Within r²SCAN+rVV10 with HSE06 band edges, monolayer BiOCl/Mo(110) (remark: the sheet didn't stay whole; this method failed a lab check: a barrier's change between two contacts, against spectra) is found to have an n-type barrier height of -0.259 eV. Within r2SCAN, a substitutionally disordered alloy of SrRuSbO6 (P-31m, No. 162) is found to have a ΔE_mix of 11.0 meV per atom, a symmetric Margules parameter W of 0.199 eV per shared site, a net spin moment ms of 0.00 μ_B/atom and a (V − V_Vegard)/V_Vegard of 0.3 %. a-Al0.8Si0.2O1.37N0.15 deposited on GaAs was studied in r2SCAN (remark: a learned potential made the glass; this method failed its lab check), where its volumetric mass density of the gate dielectric equals 2.799 g/cm3 and its gate dielectric optical permittivity ε_opt equals 2.702. hexagonal InN (at a temperature of 600 K) was studied in r2SCAN, where its κL equals 47 W/(m K), its isotope-pure lattice thermal conductivity (LTC) equals 47 W/(m K), its κph with boundary scattering for 100 nm grains equals 23 W/(m K), its lattice thermal diffusivity equals 19 mm²/s, its volumetric heat capacity at constant volume equals 2.48 MJ/(m³ K) and its Cv-weighted anharmonic phonon linewidth as % of frequency equals 0.60. Free holes in MoW3Te2Se6 (P-6m2, No. 187) was studied in r²SCAN+SOC (remark: The undoped crystal's own electrons and holes change the coefficient by 10 μV/K or more up to 10¹⁸ per cm³ at 600 K and up to 10¹⁹ at 900 K, and the second set's often at heavier doping and lower temperature too. Those values, of which some even have their sign reversed, hang on the gap, and on giving electrons and holes the same relaxation time. r2SCAN usually makes a gap too narrow. HSE06 gives these bands a gap of 1.08 eV), where its peak relaxation-time-normalized power factor at 300 K equals 10 ×10¹⁰ W/(m K² s), its peak relaxation-time-normalized power factor at 600 K equals 15 ×10¹⁰ W/(m K² s) and its peak relaxation-time-normalized power factor at 900 K equals 20 ×10¹⁰ W/(m K² s). Sr2NpS4 (Pbam) was studied in r²SCAN+rVV10, where its EFG Vzz (Sr) equals 3.63 ×10²¹ V/m², its asymmetry parameter η of the Sr EFG tensor equals 0.95, its Sr quadrupolar coupling constant CQ (absolute value) equals 26.8 MHz and its highest NQR transition frequency for Sr equals 4.12 MHz. Ir4ScY (F-43m, No. 216) was studied in r2SCAN, where its EFG Vzz (Ir) equals -22.2 ×10²¹ V/m², its asymmetry parameter η of the Ir EFG tensor equals 0.00, its Ir quadrupolar coupling constant CQ (absolute value) equals 438 MHz and its highest NQR transition frequency for Ir equals 219 MHz. Within r2SCAN, AuIrCa2C (P4/mmm, No. 123) is found to have an Ir quadrupolar coupling constant CQ (absolute value) of 1832 MHz, a highest NQR transition frequency for Ir of 916 MHz, an EFG Vzz (Au) of 5.42 ×10²¹ V/m², an asymmetry parameter η of the Au EFG tensor of 0.00, an Au quadrupolar coupling constant CQ (absolute value) of 71.7 MHz and a highest NQR transition frequency for Au of 35.8 MHz. Within r²SCAN+SOC, CaCoIrP2 (I-4m2) is found to have a magnetic anisotropy energy density of 0.74 MJ/m³ and a magnetic anisotropy energy (MAE) of 0.35 meV per magnetic atom. Rb3Sc2CrS6 (C2/m) was studied in r²SCAN+SOC, where its Cr orbital moment for magnetization along [103] equals -0.019 Bohr magnetons and its mL(Cr) with spins along the a direction equals -0.018 Bohr magnetons. Within r²SCAN+rVV10 with HSE06 band edges, rhombohedral double perovskite Ba2BiSbO6(11-20) deposited on chalcopyrite CuAlTe2(110) (remark: this method missed its lab check) is found to have a conduction band offset (Ba2BiSbO6 relative to CuAlTe2) of -0.09 eV. C14H24AuKN2O6S2 (P-1, No. 2) was studied in r²SCAN+rVV10, where its EFG Vzz (Au) equals -54.1 ×10²¹ V/m² and its asymmetry parameter η of the Au EFG tensor equals 0.37.